Simulation summary

| compound | space group | method | calculated least direct gap [eV] | calculated band gap with spin-orbit coupling [eV] | calculated least direct gap with spin-orbit coupling [eV] |
|---|---|---|---|---|---|
| Y2GaSbO7 | Imma, no. 74 | HSE06 | 4.35 | 4.35 | 4.35 |
| Tl3VSe4 | I-43m | HSE06 | 2.30 | 2.22 | 2.22 |